First-principles data

The reaction Hf(NMe2)4 → HfC8H24N4(H)* (in which the surface's O-H bond parts, with what it took from the surface in brackets; Hf(NMe2)4 = tetrakis(dimethylamido)hafnium) at a full inhibitor layer of benzoic acid (bound by PhCOOH + OH* → C7H5O2* + H2O; 5.0 per nm²), less one molecule per cell, on amorphous HfO2 with 6.7 OH per nm² (1.19 nm² cell, gas at 10 Pa) was studied in transition-state theory on HSE06-D3(BJ)//r2SCAN+rVV10 (remark: not checked against measurements; from a constrained structure, not a true saddle; one patch of a glass that a learned potential made; with estimated vibrations), where its activation energy for reaction out of the adsorbed state from the Arrhenius equation at 250 °C equals 1.64 eV, its log10 of the rate constant from the adsorbed state in s⁻¹ at 250 °C equals -5.9, its log k_b (base 10, backward reaction, s⁻¹) at 250 °C equals 6.5 and its log10 of the one-way (forward) rate per site in s⁻¹ at 250 °C, with no reverse reaction equals -14.2.